Computed values

Compound; Case; Method; Remark; Result
amorphous InGaZnO4 of low density (5.53 g/cm³); O atom (bonded to 1 In and 2 Ga at 1.84 to 2.18 Å) (the lower in coupling of 2 such), defect-free, quenched sample 4; r²SCAN; "such values missed their lab check; a learned potential made the glass"; "¹⁷O quadrupole coupling constant (C_Q) 5.31 MHz; EFG asymmetry parameter η 0.23"
amorphous form of In2O3; O atom (bonded to 3 In at 2.04 to 2.14 Å), quenched, defect-free, sample ID 2; LAK on r²SCAN geometries; "such values missed their lab check; a learned potential made the glass"; ¹⁷O quadrupole coupling constant (C_Q) 5.16 MHz
amorphous InGaZnO_x (In/Ga/Zn molar ratio 1/3/2); "O atom (bonded to 1 In, 1 Ga and 1 Zn; 3.77 Å from the defect) at an O vacancy (charge 0; the missing O was bonded to 2 In, 1 Ga and 1 Zn; nearest metals In at 1.8 Å, In at 1.9 Å, Ga at 2.2 Å, Zn at 2.5 Å and Ga at 3.6 Å)"; HSE06 on r²SCAN geometries; "such values missed their lab check; a learned potential made the glass"; ¹⁷O quadrupole coupling constant (C_Q) 5.58 MHz
amorphous oxide of In and Zn in the atomic ratio 1:2; "O atom (bonded to 2 In and 2 Zn; 3.27 Å from the defect) at interstitial H (charge +1; as a hydroxyl; nearest metals Zn at 2.3 Å, In at 2.6 Å, In at 2.8 Å, In at 2.9 Å and Zn at 3.2 Å)"; LAK on r²SCAN geometries; "such values missed their lab check; a learned potential made the glass"; ¹⁷O quadrupole coupling constant (C_Q) -1.14 MHz
amorphous InGaZnO_x (In/Ga/Zn molar ratio 2/3/1); "O atom (bonded to 2 In and 1 Ga; 3.68 Å from the defect) at an O vacancy (charge 0; the missing O was bonded to 2 In, 1 Ga and 1 Zn; nearest metals Ga at 1.6 Å, In at 1.7 Å, Zn at 2.1 Å, In at 2.5 Å and In at 3.5 Å)"; HSE06 on r²SCAN geometries; "such values missed their lab check; a learned potential made the glass"; ¹⁷O quadrupole coupling constant (C_Q) 5.99 MHz
amorphous In-Ga-Zn oxide (In:Ga:Zn = 1:1:2); "O atom (bonded to 1 In, 1 Ga and 2 Zn; 3.55 Å from the defect) at interstitial H (charge -1; as a hydroxyl; nearest metals Zn at 2.3 Å, Zn at 2.5 Å, Zn at 2.6 Å, In at 2.9 Å and Zn at 2.9 Å)"; r²SCAN; "such values missed their lab check; a learned potential made the glass; it may ionize in a larger cell; metals trap two of the electrons, and in HSE06 such forms are almost never as stable as charge +1; includes a lasting rearrangement of the glass; the sign means little, as η is near 1"; "¹⁷O quadrupole coupling constant (C_Q) 2.20 MHz; EFG asymmetry parameter η 1"
amorphous InGaZnO_x (In/Ga/Zn molar ratio 10/1/1); "O atom (bonded to 4 In; 1.81 Å from the defect) at an O vacancy holding one H (charge +1; as H on metal; the missing O was bonded to 4 In; nearest metals In at 2.1 Å, In at 2.2 Å, In at 2.3 Å, In at 2.6 Å and In at 3.5 Å)"; HSE06 on r²SCAN geometries; "such values missed their lab check; a learned potential made the glass; the sign means little, as η is near 1"; ¹⁷O quadrupole coupling constant (C_Q) -2.67 MHz
amorphous InGaZnO_x (In/Ga/Zn molar ratio 4/2/3); "O atom (bonded to 2 In and 2 Zn; 3.40 Å from the defect) at interstitial H (charge -1; as a hydroxyl; nearest metals Ga at 2.3 Å, Zn at 2.5 Å, Zn at 2.5 Å, Zn at 2.5 Å and Ga at 2.6 Å)"; r²SCAN; "such values missed their lab check; a learned potential made the glass; it may ionize in a larger cell; metals trap two of the electrons, and in HSE06 such forms are almost never as stable as charge +1"; "¹⁷O quadrupole coupling constant (C_Q) -2.10 MHz; EFG asymmetry parameter η 0.61"
amorphous InGaZnO_x (In/Ga/Zn molar ratio 1/2/1); "O atom (bonded to 1 In and 2 Ga; 3.50 Å from the defect) at interstitial H (charge -1; as a hydroxyl; nearest metals Zn at 2.5 Å, Zn at 2.5 Å, Zn at 2.5 Å, Ga at 3.2 Å and Ga at 3.2 Å)"; HSE06 on r²SCAN geometries; "such values missed their lab check; a learned potential made the glass; metals trap two of the electrons, and in HSE06 such forms are almost never as stable as charge +1; includes a lasting rearrangement of the glass"; ¹⁷O quadrupole coupling constant (C_Q) 6.67 MHz
amorphous In-Ga-Zn oxide (In:Ga:Zn = 1:4:1); "O atom (bonded to 1 In, 1 Ga and 2 Zn; 3.54 Å from the defect) at an O vacancy (charge +2; the missing O was bonded to 3 Ga; nearest metals Ga at 2.0 Å, Ga at 2.1 Å, Ga at 2.2 Å, Ga at 2.9 Å and Ga at 3.5 Å)"; r²SCAN; "such values missed their lab check; a learned potential made the glass; includes a lasting rearrangement of the glass"; "¹⁷O quadrupole coupling constant (C_Q) -2.11 MHz; EFG asymmetry parameter η 0.86"
amorphous In-Ga-Zn oxide (In:Ga:Zn = 2:1:1); "O atom (bonded to 2 In and 2 Zn; 2.87 Å from the defect) at an O vacancy holding two H (charge 0; as two H on metals; the missing O was bonded to 2 In and 2 Zn; nearest metals Zn at 2.0 Å, In at 2.1 Å, In at 2.2 Å, Zn at 2.5 Å and Zn at 3.4 Å)"; LAK on r²SCAN geometries; "such values missed their lab check; a learned potential made the glass"; ¹⁷O quadrupole coupling constant (C_Q) -1.66 MHz